Within PBEsol, the diiron arsenide (0 0 1) surface (P4/nmm) (t_film = 17.3 Å) is found to have a ⟨dNN⟩ of 2.374 Å, a slab thickness between the outermost nuclei of 14.90 Å and a shortest interatomic distance d_min of 2.328 Å.
Within PBE, W substituting for V in rutile VO2 (P42/mnm) (1 in 8) is found to have an electronic DOS in a window of about ±0.4 eV centered on the Fermi energy of 0.473 states/eV per atom, a spin polarization near EF of 84.85 %, a M_tot per cell of 8.998 μB and a highest spin moment of any atom of 1.330 μB.